{"formula": "Sc2TaNbO8", "sg": "P2", "xc": "r2SCAN", "remark": "doubtful: it includes the strain energy of another functional's geometry", "energy of mixing from ScTaO4 and ScNbO4 in the P2/c structure [meV/atom]": 0.004}